* In4As2S3 (Cmc21): r2SCAN+rVV10 theoretical density 4.68 g/cm3, E$_{compound}$ − E$_{competing}$ phases 59 meV atom⁻¹, E$_{coh}$ 3.41 eV/atom
* Ga$_{2}$MnP$_{4}$Zn$_{2}$ (Pbcm): r2SCAN+rVV10 theoretical density 4.37 g/cm3, E$_{compound}$ − E$_{competing}$ phases 155 meV atom⁻¹, E$_{coh}$ 3.29 eV/atom
* Be$_{7}$Fe$_{6}$ (R$\bar{3}$m): r²SCAN theoretical density 5.44 g/cm3, E$_{compound}$ − E$_{competing}$ phases 38 meV atom⁻¹, E$_{coh}$ 4.35 eV/atom, N(E$_{F}$) 0.44 per eV per atom
* B$_{2}$BiCaFeO$_{7}$ (Cmm2): r²SCAN theoretical density 5.44 g/cm3, E$_{coh}$ 5.74 eV/atom
* N$_{3}$PaRe (Pnma): r²SCAN theoretical density 12.88 g/cm3, E$_{coh}$ 6.70 eV/atom, N(E$_{F}$) 0.244 per eV per atom
* Cu4In2GaAlS8 (P-4): r²SCAN theoretical density 4.39 g/cm3, E$_{compound}$ − E$_{competing}$ phases 4 meV atom⁻¹, E$_{coh}$ 3.89 eV/atom
* AlGaO$_{3}$ (R$\bar{3}$): r²SCAN theoretical density 5.30 g/cm3, E$_{coh}$ 5.68 eV/atom
* Mg$_{2}$NiSn (F$\bar{4}$3m): r²SCAN theoretical density 5.44 g/cm3, E$_{compound}$ − E$_{competing}$ phases 217 meV atom⁻¹, E$_{coh}$ 2.86 eV/atom, N(E$_{F}$) 0.33 per eV per atom
* O$_{3}$Pb$_{2}$Ti (P2$_{1}$/m): r2SCAN+U+rVV10 theoretical density 8.73 g/cm3, E$_{compound}$ − E$_{competing}$ phases 41 meV atom⁻¹, N(E$_{F}$) 0.11 per eV per atom
* Au$_{4}$ClP (C2/m): r2SCAN+rVV10 theoretical density 10.72 g/cm3, E$_{compound}$ − E$_{competing}$ phases 102 meV atom⁻¹, E$_{coh}$ 3.47 eV/atom, N(E$_{F}$) 0.17 per eV per atom
* Hf2TiNi9 (R-3m): r²SCAN theoretical density 10.59 g/cm3, E$_{compound}$ − E$_{competing}$ phases 16 meV atom⁻¹, E$_{coh}$ 5.41 eV/atom, N(E$_{F}$) 0.27 per eV per atom
* C$_{2}$STi$_{5}$ (P2$_{1}$/c): r²SCAN theoretical density 4.68 g/cm3, E$_{compound}$ − E$_{competing}$ phases 66 meV atom⁻¹, E$_{coh}$ 6.15 eV/atom, N(E$_{F}$) 0.60 per eV per atom
* Cr2Nb13O15 (C2/m): r²SCAN theoretical density 7.05 g/cm3, E$_{compound}$ − E$_{competing}$ phases 41 meV atom⁻¹, E$_{coh}$ 6.59 eV/atom, N(E$_{F}$) 0.29 per eV per atom
* S$_{6}$Sb$_{2}$Si (Fdd2): r²SCAN theoretical density 3.03 g/cm3, E$_{compound}$ − E$_{competing}$ phases 1 meV atom⁻¹, E$_{coh}$ 3.47 eV/atom
* La$_{3}$Si$_{5}$Y$_{2}$ (Amm2): r²SCAN theoretical density 5.01 g/cm3, E$_{compound}$ − E$_{competing}$ phases 8 meV atom⁻¹, E$_{coh}$ 5.17 eV/atom, N(E$_{F}$) 0.59 per eV per atom
* As$_{5}$Ge$_{3}$Sc (R3m): r2SCAN+rVV10 theoretical density 5.17 g/cm3, E$_{compound}$ − E$_{competing}$ phases 90 meV atom⁻¹, E$_{coh}$ 3.84 eV/atom, N(E$_{F}$) 0.14 per eV per atom